At the RPBE on r²SCAN geometries level, one impact of a neutral 25 eV Ne atom on silicon (100) (clean p(2×2) buckled-dimer starting surface, added fluorine coverage 13.5 nm⁻²) (incident along the surface normal, aim point 0.1 Å from the topmost Si, trajectory 1.30 Å from one F (0.8 Å above the top) and 1.50 Å from another F (0.6 Å above the top), T = 0 K) (remark: not checked against measurements; one trajectory, not a mean) shows a reaction energy for initial slab + free projectile → relaxed slab + outgoing species at rest of 2.97 eV.
At the HSE06 on r²SCAN geometries level, a Ga atom (bonded to 4 O; 3.90 Å from the defect) at an O vacancy holding one H (charge +1; as H on metal; the missing O was bonded to 1 In, 1 Ga and 1 Zn; nearest metals In at 1.7 Å, Zn at 2.1 Å, Ga at 2.4 Å, In at 3.2 Å and In at 3.4 Å) in non-crystalline In–Ga–Zn oxide with [In]:[Ga]:[Zn] = 2:3:1 (remark: such values missed their lab check; a learned potential made the glass; includes a lasting rearrangement of the glass) shows a nuclear quadrupole coupling constant C_Q of ⁷¹Ga of 20.8 MHz.
According to PBEsol, zinc blende GaN with Li on 2.08% of the cation sites and Ti on 4.17% of the cation sites (stress-free, one quasi-random Ga45Ti2LiN48 cell) (remark: not checked against measurements) has a relative energy with respect to the wurtzite phase of 19.2 meV per formula unit.
According to r²SCAN, Sc at the coincidence interface of Cu(111) with Ru(0001) (substituting for Cu 3.2 Å from the interface plane, one solute atom per 0.72 nm², matched at 13:12 surface cells, rotated by 16.1°, Ru strained by -2.7% and -2.7%) (remark: not checked against measurements; an idealized interface, with no sites tried inside the Ru) has a dopant or impurity segregation energy, bulk Cu substitutional site as zero (negative if trapped) of -0.13 eV.
According to rev-vdW-DF2, atomic H adsorbed on Al-terminated θ-CuAl2(001) precovered with 1.1 iPr-amd per nm² (1.83 nm² cell, iPr-amd: N,N'-diisopropylacetamidinate) (remark: this method missed its lab check on clean surfaces) has a formation energy relative to H<sub>2</sub>(g) of -0.19 eV.
According to harmonic transition-state theory on r²SCAN+rVV10//rev-vdW-DF2, the surface reaction Ti(CH<sub>3</sub>)Cl<sub>3</sub>* → Ti(CH<sub>3</sub>)Cl<sub>2</sub>* + Cl* on aluminum-terminated Al<sub>3</sub>Ti(110) precovered with 7.1 CH<sub>3</sub>/nm² (supercell area of 1.4 nm²) (remark: the same calculation in rev-vdW-DF2 missed its lab check on clean surfaces' barriers; the layer has a lower arrangement that the search missed; the surface itself rearranges; the layer rearranges into a higher form than its reference, and a lower one may exist; the search may have missed a lower arrangement of the layer; the layer is metastable; a lower path may have been missed; only an estimate, as no saddle converged; may be too fast, as any rise to the separated fragments isn't counted) has a decadic logarithm of the reactive sticking coefficient at 300 °C in the absence of blocking by the layer of -16.5.
At the B2GP-PLYP-D3(BJ)//ωB97X-D3(BJ) level, the gas-phase ion-pair formation e⁻ + NbCl4(OSiMe3) → NbCl4⁻ + OSiMe3⁺ (rearranged) + e⁻ (remark: not checked against measurements) shows a thermochemical threshold E<sub>th</sub>(0 K) of 7.73 eV.
At the HSE06 level, Mo substituting for Al near the a-Al<sub>2</sub>O<sub>3</sub>/a-InGaZnO<sub>4</sub> interface (a-Al<sub>2</sub>O<sub>3</sub> side, 0.6 Å from interface 2, site with 4 O nearest neighbors) (remark: one site in one model; this method missed its lab check) shows a 95Mo isotropic hyperfine interaction at the main spin-bearing atom, charge state +2 of 100.9 MHz.
At the ωB97M-V//ωB97X-D3(BJ) level, the gas-phase addition WOCl4 + HCOOH → W(HCOO)(OH)Cl4 shows a quantum tunnelling correction factor at 100 °C from the Eckart model for the highest transition state of 1, a quantum tunnelling correction factor at 200 °C from the Eckart model for the highest transition state of 1, a quantum tunnelling correction factor at 300 °C from the Eckart model for the highest transition state of 1 and a quantum tunnelling correction factor at 400 °C from the Eckart model for the highest transition state of 1.
At the r²SCAN on HSE06 geometries level, vanadium on the Si site next to S on the C site in 4H-silicon carbide (4H polytype, charge +2, spin 1/2, on the quasi-cubic site of C and the quasi-cubic site of Si, about Cs symmetry, nucleus: C with 3 Si at 1.86 to 1.87 Å and 1 V at 1.95 Å, 1.95 Å from the atom with the most spin, mean of 2 alike) shows a ∫(ρ↑ − ρ↓) dV over the atom's Voronoi cell of 0.014 electrons.
At the ωB97M-V without VV10//ωB97X-D3(BJ) level, gaseous MoF5(hmds) (name: (bis(trimethylsilyl)amido)pentafluoromolybdenum) shows a total dipole moment of 6.86 D.
At the r²SCAN+rVV10 level, polar orthorhombic ZrO<sub>2</sub> (space group 29) with cation-site Y at 12.5% and compensating O vacancies on 3.12% of the O sublattice ((001) thin film under 0% epitaxial strain, equal biaxial, one Zr<sub>28</sub>Y<sub>4</sub>O<sub>62</sub> SQS supercell, single-domain, Cartesian 1 along the longest lattice vector of the polar cell, 3 along +P with fluorite as the zero of polarization) (remark: a more distorted form of the stress-free polar phase is lower) shows a clamped-ion piezoelectric coefficient e33 of 0.54 C/m², an ion-relaxation contribution to e33 of -1.56 C/m² and a clamped-ion elastic modulus C33 of 413 GPa.
According to HSE06 on r²SCAN geometries, an In atom (bonded to 7 O; to 6 O without the defect; 3.81 Å from the defect) at an O vacancy holding two H (charge 0; as two H on metals; the missing O was bonded to 1 Ga and 3 Zn; nearest metals Zn at 1.9 Å, Zn at 2.0 Å, Zn at 2.5 Å, Ga at 3.2 Å and Zn at 3.3 Å) in non-crystalline In–Ga–Zn oxide with [In]:[Ga]:[Zn] = 2:1:3 (remark: such values missed their lab check, which had only other elements; a learned potential made the glass) has a quadrupole coupling constant C_Q of ¹¹⁵In of -222 MHz.
At the r²SCAN+rVV10 level, ClF<sub>3</sub> on a single free h-BN sheet (adsorbed without dissociation, 0.74/nm²) (remark: not checked against measurements) shows a binding energy to the surface (negative if bound) of -0.41 eV.
At the RPBE at r²SCAN's lattice level, a P antisite on the In site next to Cd on the In site in cubic indium phosphide [#216] (charge state +1, Cs symmetry) (remark: further local modes may be missing) shows a mean P–P distance (defect P to 4 neighbours, 64-site cell, 1 k-point) of 2.261 Å.
At the r²SCAN level, an O atom (bonded to 3 In and 1 Ga; 3.44 Å from the defect) at interstitial H (charge -1; as a hydroxyl; nearest metals In at 2.4 Å, In at 2.6 Å, In at 2.8 Å, In at 2.8 Å and In at 3.5 Å) in amorphous In-Ga oxide (In:Ga = 3:1) (remark: not checked against measurements; a learned potential made the glass; it may ionize in a larger cell; metals trap two of the electrons, and in HSE06 such forms are almost never as stable as charge +1; includes a lasting rearrangement of the glass; without the cell's charged background, about 0.2 eV higher per unit of positive charge; with the core hole its sign may differ) shows an initial-state O 1s core-level binding energy shift relative to the O average in the defect-free film of 0.40 eV and an initial-state oxygen 1s core-electron binding energy minus that of the same atom without the defect of 0.37 eV.
At the r²SCAN+rVV10 level, the etch step *NH2 + *NH → *N + NH3(g) (NH3 forming from NH2 and a neighbouring NH; once the site has reacted with 3 HBr) on unmodified β-Mo<sub>2</sub>N(001) surface (1.44 nm² supercell) (remark: other bonds change too; r2SCAN+rVV10's magnetism here may be an artefact; the surface is metastable, as it has a lower form) shows an interatomic N-H distance in the activated complex (bond made by the reaction) of 1.53 Å, a r(N-H) at the TS, bond broken of 1.16 Å, a N-Mo interatomic distance at the saddle point, shorter of two bonds the reaction breaks of 2.12 Å, a N-Mo distance at the transition state, a bond that the reaction breaks, longer of two of 3.46 Å and a lower bound on the magnitude of the transition-state imaginary frequency of 769 cm⁻¹.
According to HSE06 ΔSCF on r²SCAN+rVV10 geometries, a C atom (bonded to H and 2 C; one of 3 alike) of intact adsorbed pyridine on F-terminated monoclinic HfO<sub>2</sub>(001) (7.6 bridging F/nm²) (at a coverage of 0.95/nm²) (remark: not checked against measurements; one of several forms of this termination; the surface is metastable, as it has a lower form) has a ΔE<sub>B</sub>(C 1s) vs. C bonded to H and 2 C in pyridine gas, averaged over 3 such atoms of 0.39 eV.
According to PW6B95-D3(BJ)//ωB97X-D3(BJ), gas-phase [Cu(iPr-amd)] + NH<sub>2</sub> ⟶ [Cu(CH<sub>3</sub>CH(CH<sub>3</sub>)NC(CH<sub>2</sub>)NCH(CH<sub>3</sub>)CH<sub>3</sub>)] + NH<sub>3</sub> (iPr-amd: N,N'-diisopropylacetamidinate) (remark: the same calculation in ωB97M-V missed its lab check on activation energies) has a H(TS) − H(separated reactants) at 298 K on the doublet (S = 1/2) surface of -10.6 kJ/mol.
At the harmonic transition-state theory on rev-vdW-DF2 level, the reaction SiH3OCH(CH3)2* → CH3CH(CH3)O* + SiH3* on Si/Ti-terminated Ti5Si3(0001) (remark: this method missed its lab check on barriers; the program warned about an electronic state; the barrier may be too low, as DFT didn't follow the whole path; it probably has a faster way to split) shows a log10 k<sub>fwd</sub> (s⁻¹) at 200 °C of 10.3, a log10 k<sub>fwd</sub> (s⁻¹) at 300 °C of 10.8, a log10 k<sub>fwd</sub> (s⁻¹) at 400 °C of 11.2, a log10 of the reverse rate constant in s⁻¹ at 300 °C, per site at unit coverages of -1.0 and a common logarithm of the reaction probability per molecule striking the surface from the gas at 300 °C of 0.0.
According to RPBE on r²SCAN+rVV10 geometries, (001)-oriented polar orthorhombic Hf<sub>0.5</sub>Zr<sub>0.5</sub>O<sub>2</sub> (space group Pca2_1) between short-circuited (110)-oriented molybdenum electrodes (8 cation planes thick, ordered alloy, bcc Mo strained to fit the film, abrupt single-domain model, polarization counted from cubic fluorite, with Ru in place of the metal of the electrode's first plane at its top interface, at the bottom electrode) (remark: the same calculation in r2SCAN+rVV10 missed its lab check; an electrode reconstructed; includes any change in the interface's bonding) has a ΔΦ<sub>B</sub> for electrons (P away from electrode − P toward electrode) of 0.21 eV.
At the LAK ΔSCF on r²SCAN geometries level, the nearest metal to an H on metal at an O vacancy holding one H (charge +1) in Ga<sub>2</sub>O<sub>3</sub> in the amorphous phase (remark: not checked against measurements; a learned potential made the glass; some sites include a lasting rearrangement of the glass) shows a 1σ spread of the Ga 2p core-level binding-energy shift over 24 sites where that atom is Ga of 0.23 eV.
According to ωB97M-V/SMD//B3LYP-D4, the aqueous cleavage of the Hf-O bond of Hf(OH)2F-OHf(OH)3 (a cluster model of HfO2) by H3PO4 (3 further explicit waters, etchant at 1 mol/L, a path on which the metal first binds the new group) (remark: this method missed its lab check; the change with temperature is unreliable; the metal has fewer neighbors than in many solids, so may react far more easily than its film; the metal may hold too few waters; ωB97M-V's barriers on metals are below measured ones; forms with a further bridge, which can be much lower, were left out) has an effective activation Gibbs energy at 80 °C (maximum rise above the lowest preceding minimum, reactants included) of 53.9 kJ/mol, a common logarithm of the transition-state theory (TST) rate per bond per second in 1 molar etchant at 80 °C of 4.9, an effective activation Gibbs energy at 160 °C (maximum rise above the lowest preceding minimum, reactants included) of 57.7 kJ/mol and a common logarithm of the transition-state theory (TST) rate per bond per second in 1 molar etchant at 160 °C of 6.0.
According to TASK, an S vacancy with added NH near the interface of amorphous HfO<sub>2</sub> on single-layer WS<sub>2</sub> (at a depth of 1.5 Å in single-layer WS<sub>2</sub> from interface 1) (remark: one site in one model; shallow levels aren't counted; the passivant doesn't stay bonded at the defect; includes a wider rearrangement of the stack) has an energetically favoured charge state with the Fermi level at the valence-band maximum of single-layer WS<sub>2</sub> of 1 e and a stable charge state with the Fermi level at the conduction band minimum of monolayer WS<sub>2</sub> of 0.00 e.